DFT results

orthorhombic GeSi3 in Pmm2, No. 25, point defect Vac_Si^{×} (next to 2 Ge and 2 Si), in the germanium-rich limit, using a cell of 32 atoms; GGA-PBEsol; formation energy 2.89 eV
orthorhombic AlCuNi2 (110) in Pmmm, No. 47, 10.3 Å thick film; r2SCAN meta-GGA; γ_surf 1.83 J/m^2
orthorhombic MoCaSr2N4 in Pmn2_1, No. 31; DD-PBE0; calculated largest gap near EF 3.538 eV; calculated ε(lowest unoccupied) − ε(highest occupied) 3.538 eV
tetragonal W2NbTa (110) in P4/mmm, No. 123, 4.5 Å thick film; r2SCAN meta-GGA; calculated energy band gap 0.00 eV
trigonal Zn3HgS4 (11-20) in P3m1, No. 156, 7.7 Å thick film; HISS; electron affinity (EA) 3.69 eV
monoclinic Ca4O3F2 in C2/m, No. 12; r2SCAN+D4 (remark: doubtful); harmonic mean of the directional hole effective masses 1.704 m_0
trigonal MoW9Ta2 in P-3m1, No. 164; PET-MAD-S 1.6 (machine-learned potential); lowest q = 0 optical phonon frequency ν_opt (minus sign if imaginary) 72.05 1/cm
rutile-type ruthenium(IV) oxide, point defect Vac_O^{×}, 24-atom simulation cell; GGA-PBEsol; density of states within about 0.4 eV of the Fermi energy 0.718 states/eV per atom
Si4CGe3 in Pmm2, neutral Ge vacancy (site 1 of 2), 32-atom cell, from the pure elements; r2SCAN meta-GGA; formation energy 2.33 eV
orthorhombic NiLa2S in Cmcm, No. 63, point defect S_i^{×}, 32-atom simulation cell; r2SCAN+SOC; density of states within about 0.4 eV of the Fermi energy 0.666 states/eV per atom
In2GaAlTe4 in I-42m, (100) surface, 16.6 Å film; HSE06 hybrid DFT (remark: doubtful: the cells may differ in a second way, such as a distortion that only some of them made, so their differences needn't come from the stated change); calculated Eg (direct) 0.745 eV
TaGeSb in P4/nmm, (100) surface, 5.6 Å film; r2SCAN meta-GGA; vacuum work function 4.67 eV
CoSeBr in Pmmn, sheet, 1 layer; HISS (remark: doubtful: the run may have ended in a false, metastable or unconverged electronic or spin state); highest spin magnetic moment among all atomic sites 0.684 μB
monoclinic VCaRbI4Cl2 in C2, No. 5; GGA-PBEsol; E_f -1.43 eV per atom
tetragonal AgScAs2 in P4/nmm, No. 129; HSE06 hybrid DFT; calculated energy band gap 0.00 eV
monoclinic In7As3Sb4 in C2/m, No. 12, point defect Sn_In (next to 1 As and 5 Sb), site fraction 1/21; r2SCAN+SOC (remark: doubtful: it includes the strain energy of another functional's geometry); ΔE_sub 0.18 eV
monoclinic InAl5Ga6Zn4 in C2/m, No. 12; MACE-MPA-0 (machine-learned potential); E_f 0.05 eV per atom
trigonal Rh9TaPu2 (0001) in P-3m1, No. 164, 6.8 Å thick film; mBEEF (remark: doubtful: it includes the strain energy of another functional's geometry); γ_surf 1.79 J/m^2
rhombohedral RbCsBr2F12 in R-3m, No. 166; HSE06 hybrid DFT; calculated energy band gap 5.39 eV
trigonal Ga4B2As3Sb3 in P3m1, No. 156; LAK; calculated ε(lowest unoccupied) − ε(highest occupied) 0.000 eV
monoclinic TeSe2 in C2/m, No. 12, 2D sheet, 1 monolayer; evGW0@r2SCAN; calculated energy band gap 2.76 eV
tetragonal In4Sc4Y5 in I4/m, No. 87; GGA-PBEsol; lowest q = 0 optical phonon frequency ν_opt (minus sign if imaginary) 43.82 1/cm
monoclinic HgCd2AsI3 in Pm, No. 6, point defect Au_Cd (site 2 of 2), site fraction 1/8; HSE06 hybrid DFT; calculated largest gap near EF 1.111 eV; calculated ε(lowest unoccupied) − ε(highest occupied) 0.000 eV
tetragonal ZnCuMg6 (100) in I4/mmm, No. 139, 4.4 Å thick film; r2SCAN meta-GGA; vacuum work function 3.66 eV
cubic BiPdCa (110) in F-43m, No. 216, 11.8 Å thick film; r2SCAN meta-GGA; γ_surf 0.73 J/m^2
trigonal Fe6BSi2 in P31m, No. 157; N12; density of states within about 0.4 eV of the Fermi energy 0.786 states/eV per atom; DOS spin polarization near EF -41.73 %; highest spin magnetic moment among all atomic sites 2.082 μB
monoclinic Al3In2PAs4 (010) in Cm, No. 8, 6.1 Å thick film; HSE06 hybrid DFT; γ_surf 0.76 J/m^2
monoclinic Zn6Cd3Se3AsTe5 in Cm, No. 8, middle dopant pair; r2SCAN meta-GGA (remark: doubtful: the k-mesh, or the interpolation on it, may be too coarse); pairwise interaction energy ΔE_int (positive = repulsive) -0.004 eV
orthorhombic indium(III) sulfide (010) in Fddd, No. 70, 10.7 Å thick film; GGA-PBEsol; γ_surf 0.32 J/m^2
monoclinic Y4SbBi3 in P2/c, No. 13; GGA-PBEsol; E_f -1.02 eV per atom
hexagonal Ni3Pd3Ge2Si (10-10) in P-62m, No. 189, 10.7 Å thick film; GGA-PBEsol; vacuum work function 4.72 eV
orthorhombic SnNiCuAg (010) in Ama2, No. 40, 4.5 Å thick film; vdW-DF-cx; density of states within about 0.2 eV of the Fermi energy 0.496 states/eV per atom